P-type conduction in rosiaite-type calcium metaantimonate was studied in r2SCAN + SOC, where its Seebeck coefficient (1e+18 cm⁻³ doping, 600 K) equals 853 μV/K, its Seebeck coefficient (1e+19 cm⁻³ doping, 600 K) equals 655 μV/K, its Seebeck coefficient (1e+20 cm⁻³ doping, 600 K) equals 457 μV/K and its Seebeck coefficient (1e+21 cm⁻³ doping, 600 K) equals 263 μV/K.

Electrons in AlTaO4 [Pbcn] was studied in HSE06 + SOC, where its Seebeck coefficient (1e+18 cm⁻³ doping, 600 K) equals -684 μV/K, its Seebeck coefficient (1e+19 cm⁻³ doping, 600 K) equals -486 μV/K, its Seebeck coefficient (1e+20 cm⁻³ doping, 600 K) equals -290 μV/K and its Seebeck coefficient (1e+21 cm⁻³ doping, 600 K) equals -106 μV/K.

Electrons in Y2O2(CN2) [P-3m1] was studied in HSE06 + SOC, where its Seebeck coefficient (1e+18 cm⁻³ doping, 600 K) equals -564 μV/K, its Seebeck coefficient (1e+19 cm⁻³ doping, 600 K) equals -367 μV/K, its Seebeck coefficient (1e+20 cm⁻³ doping, 600 K) equals -183 μV/K and its Seebeck coefficient (1e+21 cm⁻³ doping, 600 K) equals -71 μV/K.

Within r2SCAN + SOC, n-type conduction in MgSiAsP [Cc, #9] is found to have a Seebeck coefficient (1e+18 cm⁻³ doping, 600 K) of -455 μV/K, a Seebeck coefficient (1e+19 cm⁻³ doping, 600 K) of -262 μV/K and a Seebeck coefficient (1e+20 cm⁻³ doping, 600 K) of -113 μV/K.

Within HSE06 + SOC, n-type conduction in Sr$_{3}$GeN$_{3}$ [R-3, #148] is found to have a Seebeck coefficient (1e+18 cm⁻³ doping, 600 K) of -562 μV/K, a Seebeck coefficient (1e+19 cm⁻³ doping, 600 K) of -368 μV/K, a Seebeck coefficient (1e+20 cm⁻³ doping, 600 K) of -180 μV/K and a Seebeck coefficient (1e+21 cm⁻³ doping, 600 K) of -49 μV/K.

P-type conduction in MgAl$_{2}$GeN$_{4}$ [I-42m, #121] was studied in r2SCAN + SOC, where its Seebeck coefficient (1e+18 cm⁻³ doping, 600 K) equals 856 μV/K, its Seebeck coefficient (1e+19 cm⁻³ doping, 600 K) equals 658 μV/K, its Seebeck coefficient (1e+20 cm⁻³ doping, 600 K) equals 460 μV/K and its Seebeck coefficient (1e+21 cm⁻³ doping, 600 K) equals 266 μV/K.

N-type conduction in ZnIn$_{2}$SnSb$_{4}$ [I-42m, #121] was studied in r2SCAN + SOC (remark: The undoped crystal's own electrons and holes change the coefficient by 10 μV/K or more up to 10¹⁹ per cm³ at 600 K and up to 10¹⁹ at 900 K, and the second set's often at heavier doping and lower temperature too. Those values hang on the gap, and on giving electrons and holes the same relaxation time. r2SCAN usually makes a gap too narrow. HSE06 gives these bands a gap of 0.22 eV), where its Seebeck coefficient (1e+18 cm⁻³ doping, 600 K) equals -119 μV/K, its Seebeck coefficient (1e+19 cm⁻³ doping, 600 K) equals -176 μV/K and its Seebeck coefficient (1e+20 cm⁻³ doping, 600 K) equals -107 μV/K.

N-type conduction in Bi$_{2}$ZnO$_{4}$ [C2/m, #12] was studied in HSE06 + SOC, where its Seebeck coefficient (1e+18 cm⁻³ doping, 600 K) equals -558 μV/K, its Seebeck coefficient (1e+19 cm⁻³ doping, 600 K) equals -361 μV/K, its Seebeck coefficient (1e+20 cm⁻³ doping, 600 K) equals -177 μV/K and its Seebeck coefficient (1e+21 cm⁻³ doping, 600 K) equals -54 μV/K.